Compound & System & Theory & Remark & Result \\
\hline
three-step thermal ALD of Mo$_3$Si with MoF$_6$, SiHCl$_3$ and H$_2$ pulses, in that order, on Si-terminated Mo$_3$Si(110) & doses: 10 Pa for 2 s then 100 Pa for 10 s then 100 Pa for 10 s, with 5 s purges & a mean-field microkinetic model on RPBE//rev-vdW-DF2 (worse than guessing on published processes) & this model missed its lab check; some by-products' volatility is assumed; saturation is unsure, as dense layers rebuild the surface; no growth of Mo3Si; that may be false, as this functional puts deposition too far uphill; not yet steady & net number of Mo atoms deposited per unit area per cycle at 100 °C 0.014 atoms/nm²; net number of Si atoms deposited per unit area per cycle at 100 °C 0.00 atoms/nm² \\
thermal ALD of Mo on Mo(110) from MoHCp(CO)3, then chd & doses: 10 Pa for 2 s then 100 Pa for 10 s, with 5 s purges, chd: 1,3-cyclohexadiene & a mean-field microkinetic model on optB88-vdW//rev-vdW-DF2 (worse than guessing on published processes) & this model missed its lab check; the model has no sink for the precursor's carbon, so any that stays limits growth; no growth of Mo, with solid C favoured; that may be false, as this functional puts deposition too far uphill & net number of Mo atoms deposited per unit area per cycle at 100 °C 0.00 atoms/nm²; net number of Mo atoms deposited per unit area per cycle at 200 °C 0.00 atoms/nm²; net number of Mo atoms deposited per unit area per cycle at 300 °C 0.00 atoms/nm²; net number of Mo atoms deposited per unit area per cycle at 400 °C 0.00 atoms/nm² \\
thermal ALD of MoSi2 on Si-terminated tetragonal MoSi2(112) from MoO2Cl2, then SiH3CH3 & doses: 10 Pa for 2 s then 100 Pa for 10 s, with 5 s purges & a mean-field microkinetic model on rev-vdW-DF2 (worse than guessing on published processes) & this model missed its lab check; some by-products' volatility is assumed; saturation is unsure, as dense layers rebuild the surface; no growth of MoSi2, with solid C favoured; that may be false, as this functional puts deposition too far uphill & net number of Mo atoms deposited per unit area per cycle at 200 °C 0.00 atoms/nm²; net number of Si atoms deposited per unit area per cycle at 200 °C 0.00 atoms/nm² \\